Simulation summary

(1 1 0)-oriented B2 RhFe surface (Pm-3m), 12.8 Å thin film by DFT (PBE) -> magnetic moment 2.11 μB/atom
YBe$_2$N$_2$Br (P-6m2), neutral N vacancy defect, 24-atom simulation cell, with respect to the elemental phases by DFT (r2SCAN) -> formation energy 3.27 eV
GaAl$_5$P$_3$As$_3$ (P31m) by DFT-LDA (remark: doubtful: it includes the strain energy of another functional's geometry) -> energy of mixing from Ga2PAs and Al2PAs in the P3m1 structure 5.067 meV/atom
SnTi$_3$S$_8$ (P-3m1), freestanding sheet, layer count 1 by PBE+D3(BJ) -> cleavage energy 0.45 J/m2
(11-20)-oriented NbNaO$_3$ surface (R3c), 8.2 Å thin film by DFT (r2SCAN) -> surface energy 1.11 J/m2
PtCoSi$_2$, (010)-oriented film, thickness: approx. 12 Å, indexing: ordered cell, substitution: Pd for outermost Pt by DFT (PBEsol) -> mean distance to the nearest neighbour 2.286 Å, height between the outermost atoms 10.60 Å, distance from a replaced site to the nearest atom of the rest of the film 2.351 Å
(11-20)-oriented Ga$_3$In$_2$As$_5$ surface (R3m), 6.2 Å thin film by DFT (PBEsol) -> surface energy 0.62 J/m2
TiSiC$_2$ (P3m1), neutral Ti vacancy defect (site 1 of 3), 36-atom simulation cell, with respect to the elemental phases by DFT (PBEsol) (remark: doubtful) -> formation energy 8.07 eV
GeSi5 (I-4m2), (100) surface, 5.8 Å film, hydrogen-capped by HSE06@PBE -> calculated band gap 2.19 eV
orthorhombic PbO, freestanding sheet, layer count 1 by PBE+rVV10L -> ionization potential 4.78 eV
wurtzite ZnTe (P63mc), (11-20) surface, 8.6 Å film by BLYP -> ionization potential 5.00 eV [expt.: ZnTe (F-43m): ionisation energy = 5.79 eV]
HfSTe (P3m1), sheet, 1 layer by rev-vdW-DF2 -> formation energy -1.29 eV/atom
GaAlP$_2$ (P-4m2) by DFT-LDA -> highest zone-centre vibration of the computed cell 443.1 cm⁻¹
L10 FeNi (P4/mmm), (110) surface, 8.7 Å film by DFT (PBEsol) -> surface energy 2.77 J/m2
Sn$_3$Pb$_3$S$_3$Te$_2$Se (Cm) by DFT (PBEsol) -> volume 27.5 Å³/atom
AlN (R3m), substitutional Pb impurity at the Al site, biaxial ε$_∥$ = +2.25% on (111), doping level 1/16 by hybrid DFT (HSE06) -> calculated widest gap near the Fermi level 2.497 eV, calculated gap between filled and empty levels 0.858 eV, net spin moment of the cell 0.981 μB, largest spin moment on one atom 0.161 μB [expt.: undoped AlN (2H, P63mc): band gap = 6.2 eV (direct)]
rutile GeO2 (P42/mnm), neutral Ge vacancy, 24-atom cell, O-rich by SevenNet-l3i5 (machine-learned potential) -> formation energy 6.57 eV
(1 1 0)-oriented WTiGe$_2$Si$_2$ surface (F222), 8.2 Å thin film by DFT (r2SCAN) -> calculated band gap 0.00 eV
Al$_3$Cu$_2$PtIr$_2$ (Cmm2), substitutional Zn impurity at the Pt site, substituted fraction x = 1/4 by DFT (PBE) -> density of states within about 0.4 eV of the Fermi level 0.376 states/eV per atom
Sn$_4$SeS$_7$ (R3m) by DFT (r2SCAN) (remark: doubtful: it includes the strain energy of another functional's geometry) -> energy of mixing from SnS2 and SnSe2 in the Fd-3m structure 2.775 meV/atom
1T-GeI$_2$, freestanding sheet, N = 2 layers by rev-vdW-DF2 -> mean distance to the nearest neighbour 3.014 Å, height between the outermost atoms 10.42 Å, mean spacing of the layers 6.889 Å
(0 0 1)-oriented Ni$_5$Pd surface (P2/m), 6.1 Å thin film by DFT (PBEsol) -> surface energy 2.40 J/m2
Sb2Se3 (Pnma), As substituting for Se (2-fold site), 1 in 24 by PBE+D3(BJ) -> calculated widest gap near the Fermi level 0.571 eV, calculated gap between filled and empty levels 0.000 eV [expt.: undoped Sb2Se3 (orthorhombic, Pnma): band gap = 1.2 eV (0 K, approximate)]
BiLuLi$_2$S$_4$ (C2/m) by PW91 -> electron effective mass 0.38 m_e
Al$_4$BAs$_4$Sb (Cm), substitutional Zn impurity at the Al site (site 3 of 4), with 25% zinc by DFT (PBEsol) -> calculated gap between filled and empty levels 0.000 eV
CsHClF (Ima2) by DFT (PBEsol) -> formation energy -1.86 eV/atom
(11-20)-oriented Sn$_2$AuIrZr$_2$ surface (R3m), 4.5 Å thin film by hybrid DFT (HSE06) (remark: doubtful: the step to a band edge, which was taken from another method's bands, may not hold here) -> calculated band gap 0.54 eV
(0001)-oriented alpha-quartz SiO$_2$ surface (P3$_2$21), 7.3 Å thin film by MACE-MPA-0 (machine-learned potential) -> surface energy 2.20 J/m2 [expt.: SiO2 (quartz, P3121): mean surface energy = 0.78 J/m² (powder)]
(11-20)-oriented Pb$_2$CGe surface (R3m), 6.6 Å thin film by DFT-LDA (remark: doubtful: it includes the strain energy of another functional's geometry) -> surface energy 1.05 J/m2
Fe$_2$Cr, (10-10)-oriented film, film thickness ~10 Å, {211}-oriented with respect to the parent cubic axes, Ru in place of the outermost Fe by DFT (PBEsol) (remark: doubtful) -> mean distance to the nearest neighbour 2.387 Å, height between the outermost atoms 9.338 Å, distance from a replaced site to the nearest atom of the rest of the film 2.395 Å
(0 1 0)-oriented Mg$_4$Se$_3$Te surface (Cm), 10.7 Å thin film by DFT (PBEsol) -> surface energy 0.45 J/m2
SrCu2O3 (Cmmm) by MACE-MPA-0 (machine-learned potential) -> volume 13.7 Å³/atom